Calculated properties

| formula | system | method | result |
|---|---|---|---|
| one magnesium atom incorporated on the titanium sublattice of TiSi at 5.1 Å below the Si/Ti-terminated (210) face | axes b < c < a | rev-vdW-DF2 | Mg z-coordinate relative to the top atoms of the clean slab (positive towards vacuum) -5.12 Å; displacement Δr of Mg from its nominal lattice site 0.06 Å; shortest Mg–Si distance 2.57 Å; Bader net atomic charge Q(Mg) 1.53 e; Δr_max (host atoms) 0.10 Å |
| one Mg solute atom at a substitutional site 4.0 Å under the FM Ni(111) surface | - | rev-vdW-DF2 | Mg z-coordinate relative to the top atoms of the clean slab (positive towards vacuum) -3.97 Å; displacement Δr of Mg from its nominal lattice site 0.04 Å; shortest Mg–Ni distance 2.50 Å; Bader net atomic charge Q(Mg) 1.50 e; change in slab magnetic moment Δμ -1.9 μ_B; Δr_max (host atoms) 0.09 Å |